amorphous indium gallium zinc oxide with an atomic ratio of In:Ga:Zn = 1:1:4, O atom (bonded to 4 Zn at 1.98 to 2.00 Å), no defects, quench #4 | DFT (r2SCAN) (remark: such values missed their lab check; a learned potential made the glass; the sign means little, as η is near 1) | electric quadrupole coupling constant C_Q of the O-17 nucleus 1.78 MHz | quadrupolar asymmetry 0.92
amorphous indium gallium zinc oxide with an atomic ratio of In:Ga:Zn = 10:1:1, O atom (bonded to 4 In; 3.61 Å from the defect) at interstitial H (charge -1; as H on metal; nearest metals In at 1.8 Å, In at 1.9 Å, Ga at 3.1 Å, Ga at 3.3 Å and In at 3.3 Å) | LAK on r²SCAN geometries (remark: such values missed their lab check; a learned potential made the glass; usually not the lowest form at this charge; includes a lasting rearrangement of the glass) | electric quadrupole coupling constant C_Q of the O-17 nucleus 1.18 MHz
amorphous gallium zinc oxide with an atomic Ga:Zn ratio of 2:1, O atom (bonded to 3 Ga at 1.86 to 1.91 Å) (the lower in coupling of 2 such), no defects, quench #2 | DFT (r2SCAN) (remark: such values missed their lab check; a learned potential made the glass) | electric quadrupole coupling constant C_Q of the O-17 nucleus 5.28 MHz | quadrupolar asymmetry 0.41
low-density amorphous InGaZnO$_{4}$ (5.24 g/cm³), O atom (bonded to 1 In, 1 Ga and 1 Zn; 3.39 Å from the defect) at an O vacancy (charge 0; the missing O was bonded to 1 In and 2 Zn; nearest metals Zn at 1.6 Å, In at 1.8 Å, Zn at 2.1 Å, Zn at 3.8 Å and In at 4.0 Å) | HSE06 on r²SCAN geometries (remark: such values missed their lab check; a learned potential made the glass) | electric quadrupole coupling constant C_Q of the O-17 nucleus 5.07 MHz
amorphous In-Zn oxide (In:Zn = 1:2), O atom (bonded to 2 In and 2 Zn; 3.39 Å from the defect) at interstitial H (charge -1; as H on metal; nearest metals In at 1.9 Å, In at 1.9 Å, In at 3.1 Å, Zn at 3.1 Å and Zn at 3.2 Å) | DFT (r2SCAN) (remark: such values missed their lab check; a learned potential made the glass; usually not the lowest form at this charge) | electric quadrupole coupling constant C_Q of the O-17 nucleus 1.91 MHz | quadrupolar asymmetry 0.61
amorphous In-Ga-Zn oxide (In:Ga:Zn = 1:3:6), O atom (bonded to 4 Zn; 3.35 Å from the defect) at an O vacancy holding one H (charge +1; as H on metal; the missing O was bonded to 1 Ga and 3 Zn; nearest metals Zn at 1.8 Å, Zn at 1.9 Å, Zn at 2.3 Å, Ga at 2.8 Å and Zn at 3.3 Å) | HSE06 on r²SCAN geometries (remark: such values missed their lab check; a learned potential made the glass) | electric quadrupole coupling constant C_Q of the O-17 nucleus 1.00 MHz
amorphous indium zinc oxide with an atomic In:Zn ratio of 1:1, O atom (bonded to 3 In and 1 Zn at 2.06 to 2.30 Å), no defects, quench #3 | LAK on r²SCAN geometries (remark: such values missed their lab check; a learned potential made the glass) | electric quadrupole coupling constant C_Q of the O-17 nucleus -2.68 MHz
amorphous In-Ga-Zn oxide (In:Ga:Zn = 2:1:1), O atom (bonded to 2 In, 1 Ga and 1 Zn; 3.55 Å from the defect) at interstitial H (charge -1; as a hydroxyl; nearest metals Zn at 2.5 Å, Ga at 2.8 Å, In at 2.8 Å, In at 3.0 Å and In at 3.0 Å) | HSE06 on r²SCAN geometries (remark: such values missed their lab check; a learned potential made the glass; it may ionize in a larger cell; metals trap two of the electrons, and in HSE06 such forms are almost never as stable as charge +1) | electric quadrupole coupling constant C_Q of the O-17 nucleus -3.92 MHz
amorphous indium gallium oxide with an atomic In:Ga ratio of 1:2, O atom (bonded to 2 In and 1 Ga; 3.98 Å from the defect) at interstitial H (charge +1; as a hydroxyl; nearest metals Ga at 2.4 Å, In at 2.5 Å, Ga at 2.6 Å, In at 2.7 Å and Ga at 2.8 Å) | LAK on r²SCAN geometries (remark: such values missed their lab check; a learned potential made the glass) | electric quadrupole coupling constant C_Q of the O-17 nucleus 5.09 MHz
amorphous indium gallium zinc oxide with an atomic ratio of In:Ga:Zn = 5:1:3, O atom (bonded to 2 In and 2 Zn; 2.93 Å from the defect) at interstitial H (charge +1; as a hydroxyl; nearest metals Zn at 2.3 Å, In at 2.6 Å, In at 2.7 Å, In at 2.8 Å and In at 2.9 Å) | LAK on r²SCAN geometries (remark: such values missed their lab check; a learned potential made the glass) | electric quadrupole coupling constant C_Q of the O-17 nucleus 0.92 MHz
amorphous indium gallium zinc oxide with an atomic ratio of In:Ga:Zn = 2:2:1, O atom (bonded to 3 In at 2.04 to 2.07 Å), no defects, quench #6 | r²SCAN with semicore states (remark: such values missed their lab check; a learned potential made the glass) | electric quadrupole coupling constant C_Q of the O-17 nucleus 4.51 MHz
amorphous In-Zn oxide (In:Zn = 1:3), O atom (bonded to 1 In and 3 Zn; 3.11 Å from the defect) at interstitial H (charge -1; as H on metal; nearest metals Zn at 1.6 Å, Zn at 1.7 Å, In at 2.7 Å, Zn at 2.7 Å and In at 2.8 Å) | DFT (r2SCAN) (remark: such values missed their lab check; a learned potential made the glass; usually not the lowest form at this charge; the sign means little, as η is near 1) | electric quadrupole coupling constant C_Q of the O-17 nucleus 3.00 MHz | quadrupolar asymmetry 0.95
amorphous In-Ga oxide (In:Ga = 2:1), O atom (bonded to 2 In and 2 Ga; to 1 In and 2 Ga without the defect; 2.58 Å from the defect) at an O vacancy holding one H (charge -1; as H on metal; the missing O was bonded to 3 In and 1 Ga; nearest metals In at 1.7 Å, Ga at 2.2 Å, In at 2.2 Å, Ga at 2.5 Å and Ga at 3.5 Å) | DFT (r2SCAN) (remark: such values missed their lab check; a learned potential made the glass; metals trap two of the electrons, and in HSE06 such forms are almost never as stable as charge +1; the sign means little, as η is near 1) | electric quadrupole coupling constant C_Q of the O-17 nucleus 2.34 MHz | quadrupolar asymmetry 0.97
amorphous In2O3, O atom (bonded to 4 In; 2.53 Å from the defect) at interstitial H (charge +1; as a hydroxyl; nearest metals In at 2.7 Å, In at 2.7 Å, In at 2.7 Å, In at 2.8 Å and In at 2.9 Å) | DFT (r2SCAN) (remark: such values missed their lab check; a learned potential made the glass) | electric quadrupole coupling constant C_Q of the O-17 nucleus 2.16 MHz | quadrupolar asymmetry 0.67
amorphous indium gallium zinc oxide with an atomic ratio of In:Ga:Zn = 1:4:1, O atom (neighbours Ga at 1.84 Å (which has 5 O), Ga at 2.09 Å (6 O), In at 2.20 Å (5 O), Ga at 2.25 Å (4 O); 2.43 Å from the defect) at an O vacancy (charge 0; the missing O was bonded to 3 Ga; nearest metals Ga at 1.5 Å, Ga at 1.7 Å, Ga at 2.3 Å, Ga at 3.1 Å and Zn at 3.1 Å) | HSE06 on r²SCAN geometries (remark: such values missed their lab check; a learned potential made the glass) | electric quadrupole coupling constant C_Q of the O-17 nucleus 2.77 MHz | quadrupolar asymmetry 0.15
amorphous indium gallium zinc oxide with an atomic ratio of In:Ga:Zn = 2:1:3, O atom (bonded to 2 In and 2 Zn; to 1 In and 2 Zn without the defect; 3.88 Å from the defect) at interstitial H (charge -1; as a hydroxyl; nearest metals Zn at 2.5 Å, Zn at 2.6 Å, In at 2.7 Å, In at 2.9 Å and Zn at 2.9 Å) | LAK on r²SCAN geometries (remark: such values missed their lab check; a learned potential made the glass; it may ionize in a larger cell; metals trap two of the electrons, and in HSE06 such forms are almost never as stable as charge +1) | electric quadrupole coupling constant C_Q of the O-17 nucleus -2.17 MHz
amorphous indium gallium zinc oxide with an atomic ratio of In:Ga:Zn = 3:1:1, O atom (bonded to 4 In; 3.43 Å from the defect) at interstitial H (charge -1; as H on metal; nearest metals In at 1.9 Å, In at 2.1 Å, In at 2.9 Å, In at 3.2 Å and In at 3.7 Å) | HSE06 on r²SCAN geometries (remark: such values missed their lab check; a learned potential made the glass; usually not the lowest form at this charge; includes a lasting rearrangement of the glass) | electric quadrupole coupling constant C_Q of the O-17 nucleus -3.07 MHz
amorphous indium gallium zinc oxide with an atomic ratio of In:Ga:Zn = 3:1:2, O atom (bonded to 3 In and 1 Zn at 2.07 to 2.30 Å), no defects, quench #3 | DFT (r2SCAN) (remark: such values missed their lab check; a learned potential made the glass; the sign means little, as η is near 1) | electric quadrupole coupling constant C_Q of the O-17 nucleus -2.33 MHz | quadrupolar asymmetry 0.91
amorphous indium gallium zinc oxide with an atomic ratio of In:Ga:Zn = 1:1:2, O atom (bonded to 2 Ga and 1 Zn at 1.85 to 1.90 Å), no defects, quench #1 | r²SCAN with semicore states (remark: such values missed their lab check; a learned potential made the glass) | electric quadrupole coupling constant C_Q of the O-17 nucleus 5.17 MHz
amorphous indium gallium zinc oxide with an atomic ratio of In:Ga:Zn = 2:1:2, O atom (bonded to 2 In and 2 Zn; 2.63 Å from the defect) at an O vacancy holding one H (charge -1; as H on metal; the missing O was bonded to 3 In and 1 Ga; nearest metals Ga at 1.6 Å, In at 2.2 Å, In at 2.4 Å, In at 2.5 Å and Ga at 3.4 Å) | DFT (r2SCAN) (remark: such values missed their lab check; a learned potential made the glass; it may ionize in a larger cell; metals trap two of the electrons, and in HSE06 such forms are almost never as stable as charge +1; includes a lasting rearrangement of the glass) | electric quadrupole coupling constant C_Q of the O-17 nucleus -1.73 MHz | quadrupolar asymmetry 0.48
glassy Ga$_{2}$O$_{3}$, O atom (bonded to 3 Ga; 3.44 Å from the defect) at an O vacancy (charge +2; the missing O was bonded to 3 Ga; nearest metals Ga at 2.1 Å, Ga at 2.1 Å, Ga at 2.3 Å, Ga at 2.7 Å and Ga at 3.1 Å) | DFT (r2SCAN) (remark: such values missed their lab check; a learned potential made the glass) | electric quadrupole coupling constant C_Q of the O-17 nucleus 6.08 MHz | quadrupolar asymmetry 0.46
amorphous indium gallium zinc oxide with an atomic ratio of In:Ga:Zn = 4:2:3, O atom (bonded to 2 In, 1 Ga and 1 Zn; 2.86 Å from the defect) at an O vacancy holding two H (charge +2; as one H on metal and a hydroxyl; the missing O was bonded to 1 In, 1 Ga and 2 Zn; nearest metals Ga at 1.8 Å, Zn at 2.1 Å, In at 2.5 Å, Zn at 2.9 Å and Zn at 3.5 Å) | HSE06 on r²SCAN geometries (remark: such values missed their lab check; a learned potential made the glass; the sign means little, as η is near 1) | electric quadrupole coupling constant C_Q of the O-17 nucleus 3.04 MHz
amorphous In-Ga-Zn oxide (In:Ga:Zn = 1:3:2), O atom (bonded to 3 Ga; 2.68 Å from the defect) at an O vacancy holding two H (charge 0; as two H on metals; the missing O was bonded to 1 In, 1 Ga and 2 Zn; nearest metals Zn at 1.7 Å, Ga at 1.9 Å, Zn at 2.3 Å, In at 2.4 Å and Zn at 3.5 Å) | LAK on r²SCAN geometries (remark: such values missed their lab check; a learned potential made the glass) | electric quadrupole coupling constant C_Q of the O-17 nucleus 5.44 MHz
amorphous In-Ga oxide (In:Ga = 3:1), O atom (bonded to 2 In and 1 Ga at 1.85 to 2.22 Å), defect-free, quenched sample 2 | LAK on r²SCAN geometries (remark: such values missed their lab check; a learned potential made the glass) | electric quadrupole coupling constant C_Q of the O-17 nucleus -4.42 MHz